Simulation summary

crystal	symmetry	theory	remark	mean atomic volume [Å³ per atom]
trigonal HgZn₂S₂Te	P3m1	LDA	-	23.5
orthorhombic Ag₃Cl₂At	Imm2	PBEsol	doubtful: it relaxed to a cell whose proportions differ from the given one's by over 8%	28.7